Within SevenNet-l3i5 (machine-learned potential), Mg substituting for In in intermetallic Ag5ZnIn (No. 123) (1 of 4 replaced) is found to have a substitution energy E_sub of -0.37 eV. Within rVV10, Al substituting for In (4-fold site) in indium sesquitelluride (No. 1) (1 of 14 replaced) is found to have a substitution energy E_sub of -0.29 eV. Ca substituting for Ti in cubic titanium(IV) carbide (1 of 16 replaced) was studied in HSE06, where its substitution energy E_sub equals 6.70 eV. Sn substituting for Mg in Mg2C3 (C2/m) (1 in 24) was studied in HSE06 (remark: doubtful: it includes the strain energy of another functional's geometry), where its substitution energy E_sub equals 3.47 eV. Within r2SCAN+SOC, P substituting for S (next to 3 Hf and 3 Sc) in Sc3HfC2S2 (No. 156) (1 of 8 replaced) (remark: doubtful: it includes the strain energy of another functional's geometry) is found to have a substitution energy E_sub of 1.40 eV. Within HSE06, O substituting for Cl in cubic thallium manganese trichloride (1 of 18 replaced) is found to have a substitution energy E_sub of 1.32 eV. Br substituting for O (next to 4 Ta) in Mg3Ta6O11 (P-3m1) (1 in 22) was studied in HSE06 (remark: doubtful: it includes the strain energy of another functional's geometry), where its substitution energy E_sub equals 7.93 eV. Ag substituting for Au in Ni2AuIn (P4/mmm) (1 in 8) was studied in r2SCAN, where its substitution energy E_sub equals 0.52 eV. Cr substituting for Sn in rock-salt stannous selenide (No. 225) (1 of 16 replaced) was studied in r2SCAN, where its substitution energy E_sub equals 0.16 eV. Within MS0, Pt substituting for Ir in iridium germanide IrGe4 (No. 152) (1 of 6 replaced) (remark: doubtful: it includes the strain energy of another functional's geometry) is found to have a substitution energy E_sub of -0.13 eV. Au substituting for Ag (next to 2 Ag, 4 Cu, 2 In and 3 Sn) in intermetallic Ag3Cu2InSn2 (No. 6) (1 of 12 replaced) was studied in r2SCAN+D3(BJ)-ATM+SOC (remark: doubtful: it includes the strain energy of another functional's geometry), where its substitution energy E_sub equals -0.48 eV. Within rev-vdW-DF2, Ir substituting for Co in cobalt distannide (No. 140) (1 of 8 replaced) (remark: doubtful: it includes the strain energy of another functional's geometry) is found to have a substitution energy E_sub of -0.43 eV. Within HSE06+D3(BJ), Sr substituting for Ta (site 1 of 2) in 6R-tantalum(IV) selenide (1 of 8 replaced) (remark: doubtful: it includes the strain energy of another functional's geometry) is found to have a substitution energy E_sub of 1.12 eV. Hg substituting for In (next to 3 As and 1 P) in In4GaP2As3 (No. 5) (1 of 12 replaced) was studied in PBEsol+D3(BJ) (remark: doubtful: it includes the strain energy of another functional's geometry), where its substitution energy E_sub equals 1.24 eV. Ga substituting for Al in intermetallic HfFePtAl (No. 216) (1 of 8 replaced) was studied in HSE06 (remark: doubtful: the cell isn't fully relaxed), where its substitution energy E_sub equals -1.40 eV. Within PBEsol, vanadium substituting for Ga in SC16 gallium monoarsenide (No. 205) (1 of 16 replaced) is found to have a substitution energy E_sub of 1.01 eV. Within PBEsol+D3(BJ), Y substituting for U in U3As4 (I-43d) (1 in 12) (remark: doubtful: it includes the strain energy of another functional's geometry) is found to have a substitution energy E_sub of -1.69 eV. Nb substituting for Al in 2H-aluminium nitride (1 of 24 replaced) was studied in PBEsol, where its substitution energy E_sub equals 3.99 eV. Ge substituting for Sn in hafnium tin antimonide Hf5SnSb2 (No. 15) (1 of 4 replaced) was studied in PBEsol, where its substitution energy E_sub equals -0.88 eV. Within OFR2, Nb substituting for Mo (14-fold site) in intermetallic Mo3Cr (No. 123) (1 of 24 replaced) (remark: doubtful: it includes the strain energy of another functional's geometry) is found to have a substitution energy E_sub of -0.31 eV. Si substituting for Pb in orthorhombic plumbous oxide (1 of 16 replaced) was studied in LDA (remark: doubtful: it includes the strain energy of another functional's geometry), where its substitution energy E_sub equals -0.96 eV. Ge substituting for Mg in karrooite (MgTi2O5) (Cmcm) (1 in 6) was studied in HSE06 (remark: doubtful: it includes the strain energy of another functional's geometry), where its substitution energy E_sub equals 5.34 eV. Nb substituting for La in MgLa2GeO6 (R-3) (1 in 8) was studied in PBEsol, where its substitution energy E_sub equals 6.16 eV. Al substituting for Si (site 1 of 2) in Nb3WSi2C6 (No. 156) (1 of 6 replaced) was studied in r2SCAN, where its substitution energy E_sub equals -0.57 eV.